First-principles data

[collision-limit rate theory on PBE0-D3(BJ)//ωB97X-D3(BJ)] gas-phase proton-transfer reaction MoO2F2 + HCOOH → MoO2(HCOO)F + HF (remark: the same calculation in ωB97M-V missed its lab check on rates; no saddle was found, and the real rate may be far lower; a second search found a slower path, over a saddle): log10 of an upper bound on the rate constant in cm³ molecule⁻¹ s⁻¹ (100 °C, high-pressure limit) = -13.2, log10 of an upper bound on the rate constant in cm³ molecule⁻¹ s⁻¹ (200 °C, high-pressure limit) = -12.7, log10 of an upper bound on the rate constant in cm³ molecule⁻¹ s⁻¹ (300 °C, high-pressure limit) = -12.3, log10 of an upper bound on the rate constant in cm³ molecule⁻¹ s⁻¹ (400 °C, high-pressure limit) = -12.0
[r²SCAN + Boltzmann transport with a constant mean free path] eta-phase (Nb3Ni2Si), after r2SCAN structural relaxation (remark: this method missed its lab check; may not be converged): ordinary weak-field Hall coefficient at 295 K (negative if electron-like) = -5.95 ×10⁻¹⁰ m³/C